First-principles data

Q: What does LDA give for a bilayer of MoSiGeN4 (N-Si-N-Mo-N-Ge-N from the bottom) on WSi2N4 midway between AbBcBbA BaAcAaB and AbBcBbA CbBaBbC stacking (stacking written from the bottom layer up, anion sites capitalized, lattice mismatch fully accommodated by strain) (remark: not checked against measurements)?
A: The ΔE relative to AbBcBbA BaAcAaB stacking is 36.16 meV per unit cell, the vertical separation between the closest atomic planes of neighboring layers is 3.111 Å and the electrostatic potential step Δφ across the slab (vacuum above minus below) is -563.6 mV.